Calculated properties

the (10$\bar{1}$0) CMo surface [No. 194] (10.0 Å slab) was studied in PW91 (remark: doubtful: it includes the strain energy of another functional's geometry), where its surface energy γ equals 2.1 J/m2.
The (110) surface of ScInN2 [P4/mmm] (4.6 Å film) was studied in PBEsol, where its surface energy γ equals 1.0 J/m2.
The (100) surface of ZrO2 [P42/nmc] (5.3 Å film) was studied in rigid-ion Morse (force field) (remark: doubtful: this method may have relaxed the cell to another structure than the given one), where its surface energy γ equals 2.5 J/m2. In experiments on ZrO2 (tetragonal, P42/nmc), the mean surface energy is 0.9 J/m² (powder, nanostructure, surface enthalpy, nanocrystalline, area from XRD crystallite size, oxide melt solution calorimetry).
Within r2SCAN, the (100) surface of Mg2Hg [Pnma] (12.2 Å film) (remark: doubtful: it includes the strain energy of another functional's geometry) is found to have a surface energy γ of 0.7 J/m2.
Within MACE-MPA-0 (machine-learned potential), the (11$\bar{2}$0) AlBP$_2$ surface [No. 160] (3.5 Å slab) is found to have a surface energy γ of 0.5 J/m2.
the (100) Cu$_5$Ni$_2$ surface [No. 12] (7.9 Å slab) was studied in EAM (force field), where its surface energy γ equals 2.5 J/m2.
Within rVV10, the (010) surface of PbSnS2 [Amm2] (6.1 Å film) (remark: doubtful: it includes the strain energy of another functional's geometry) is found to have a surface energy γ of 0.6 J/m2.
Within MACE-MPA-0 (machine-learned potential), the (001) CoGePtSi surface [No. 4] (16.5 Å slab) is found to have a surface energy γ of 1.0 J/m2.